* ordered Sn$_{0.5}$Ge$_{0.5}$ in Pmm2: DFT (PBE) density of states within about 0.2 eV of the Fermi energy 0.097 states/eV per atom
* ordered Zr$_{0.5}$Ti$_{0.5}$Si$_2$(010) surface in Amm2, 3.6 Å film: PET-OMAD-S (machine-learned potential) surface energy 2.1 J m-2
* 3R-MoSSe in R3m, sheet, 2 layers: HSE06 hybrid DFT (remark: doubtful) E$_{vac}$ − E$_{CBM}$ 3.5 eV
* CoNi3Si8 in Cmmm, neutral Ni vacancy (site 1 of 2), 24-atom cell: DFT (PBEsol) density of states within about 0.4 eV of the Fermi energy 0.257 states/eV per atom
* θ-Al$_2$O$_3$(001) surface in C2/m, 10.9 Å film: DFT (PBEsol) surface energy 1.7 J m-2; vs measured: Al2O3 (phase not stated): mean surface energy 0.905 J/m² (face)
* TiNiS$_2$(010) surface in Imm2, 16.9 Å film: DFT (PBEsol) average nearest-neighbor distance 2.270 Å, slab thickness between the outermost nuclei 16.44 Å, minimum interatomic distance 2.199 Å
* In$_3$GaTeSe$_3$ in Cm, two-dimensional structure, 1 layer: PBE+D3(BJ) ΔH$_f$ -0.4 eV atom⁻¹
* Cd$_2$MgZnSe$_4$ in Pm: r2SCAN meta-GGA (remark: doubtful: it includes the strain energy of another functional's geometry) energy of mixing ΔE$_{mix}$ (reference states: CdZnSe$_2$ and CdMgSe$_2$, both in space group Pmc21) 4.122 meV/atom
* Ni$_5$Pd$_3$Ag$_2$Cu$_2$In$_4$ in Cm: r2SCAN meta-GGA ΔH$_f$ -0.1 eV atom⁻¹
* Si$_3$Ge$_2$Sn(11$\bar{2}$0) surface in P3m1, 6.0 Å film, hydrogen-capped: r2SCAN meta-GGA surface formation energy with respect to the bulk and H$_2$ molecules 0.183 J m-2
* Pd4Co2Si3 in Amm2, (010) surface, 10.3 Å film: DFT (PBEsol) surface energy 2.2 J m-2
* ordered Sn$_{0.5}$Ge$_{0.5}$O$_2$ in P2$_1$/m: mBJ calculated energy band gap 3.1 eV
* rutile GeO2 in P42/mnm, (100) surface, 11.1 Å film: rigid-ion Morse (force field) surface energy 2.1 J m-2
* NaBS$_2$(110) surface in P2$_1$/c, 8.5 Å film: DFT-LDA (remark: doubtful: it includes the strain energy of another functional's geometry) surface energy 0.4 J m-2
* IrNiCuAl$_3$(110) surface in P4mm, 6.3 Å film: DFT (PBE) surface energy 1.5 J m-2
* ordered W$_{0.5}$Mo$_{0.5}$O$_3$ in Pmn2$_1$: rev-vdW-DF2 calculated energy band gap 1.2 eV
* sulvanite-type Cu$_3$NbSe$_4$: r²SCAN+D3(BJ)-ATM electron effective mass 1.05 m_e
* Gd$_2$Bi$_4$O$_8$ICl in I4/mmm: DFT (PBEsol) ΔH$_f$ -2.1 eV atom⁻¹
* wurtzite AlN, neutral point defect V$_{N}$, 48-atom cell, Al-rich: DFT (PBE) E$_{form}$ 3.1 eV
* TiTaRu$_2$(110) surface in P4/mmm, 8.7 Å film: rev-vdW-DF2 (remark: doubtful: it includes the strain energy of another functional's geometry) surface energy 2.6 J m-2
* ScAlO$_3$ in R$\bar{3}$c: RPBE electron effective mass 2.15 m_e
* Li4Cd2SiGeO8 in Pm: DFT (PBE) (remark: doubtful: it includes the strain energy of another functional's geometry) ΔH$_f$ -1.9 eV atom⁻¹
* quaternary Heusler VFeCoAl in F$\bar{4}$3m: AM05 net magnetization 0.2 μB/atom
* TiSnSe$_4$ in P2$_1$/m, two-dimensional structure, 1 layer: MACE-MPA-0 (machine-learned potential) (remark: doubtful: it includes the strain energy of another functional's geometry) ΔH$_f$ -0.7 eV atom⁻¹
* SrH$_2$, (001) thin film, about 14 Å thick, with Cl for the outermost H: PBE+D3(BJ) ionization potential 5.7 eV
* PdPtBr$_4$, two-dimensional structure: DFT-LDA calculated energy band gap 1.2 eV
* NaCl-type LuS(001) surface, 21.2 Å film: SevenNet-l3i5 (machine-learned potential) surface energy 0.5 J m-2
* NiSi$_2$ in I4/mcm, under +0.8% of biaxial strain in the (001) plane: DFT (PBEsol) a 5.552 Å, unit-cell edge length c 4.809 Å
* BaBiO$_2$Cl(100) surface in Cmcm, 5.8 Å film: DFT (PBE) ionization potential 6.1 eV
* NbW$_3$S$_3$Se$_4$Te in Cm: DFT-LDA density of states within about 0.4 eV of the Fermi energy 0.351 states/eV per atom, energy of mixing ΔE$_{mix}$ (reference states: W$_4$S$_3$Se$_4$Te and Nb$_4$S$_3$Se$_4$Te, both in space group Cm) 1.404 meV/atom
* BiSbTe$_3$, point defect Si$_{Bi}$ in a sheet, 25% Si: DFT (PBEsol) electron work function 5.0 eV
* ordered In0.5Ga0.5AlO3 in No. 146, Sn_Al (site 2 of 2), 1/8 substitution: MACE-MPA-0 (machine-learned potential) substitutional energy 4.4 eV